LDA gives the (101) surface of Tl2SeI4 (space group I4/mmm) (11.7 Å film) a calculated smallest direct gap of 1.299 eV.